1. Zr4AlCd (space group P-6m2): DFT-PBEsol D(E) averaged from about 0.2 eV below to about 0.2 eV above EF 0.857 states/eV per atom
2. GeSSe, free-standing 2D crystal, +1% biaxial strain in its plane: MACE-MPA-0 (machine-learned potential) (remark: without LO-TO splitting) ω_max(Γ) 298 cm⁻¹